DFT results

1. bare TiN(100) versus amorphous Al₂O₃ with 7.2 OH per nm², initial uptake of tetrakis(dimethylamido)molybdenum after the inhibitor bis(dimethylamino)dimethylsilane (100 Pa; a layer with a one-molecule gap in each cell wherever it stays), precursor partial pressure 10 Pa: transition-state theory on optB88-vdW//r2SCAN+rVV10 (no better than guessing on published processes) (remark: r2SCAN+rVV10 missed its lab check on sticking probabilities; first steps on ideal surfaces, not a film's selectivity; one patch of a glass that a learned potential made; the slab has a lower form; this approach missed its lab check on selectivity; uptake on TiN(100) may be too high) log10 of the uptake rate on TiN(100) over that on Al2O3 (150 °C) 0.0